Simulation summary

With r2SCAN+D3(BJ), we obtain for a sheet of TiCl2 in R3m (4 layers) a mean distance to the nearest neighbour of 2.451 Å, a height between the outermost atoms of 21.88 Å and a mean spacing of the layers of 6.239 Å.
Calculations on Hf3Zr2S5Se5 in Cm with rev-vdW-DF2 (remark: doubtful) yield a mean electron effective mass of 0.49 electron masses.